{"compound": "gaseous SeH(OiPr)", "system": "name: hydrido(isopropoxo)selenium", "method": "ωB97X-D3(BJ)", "center-to-ligand Se-H separation [Å]": 1.475, "internuclear separation R(Se–O) [Å]": 1.786, "angle H-Se-O [°]": 98}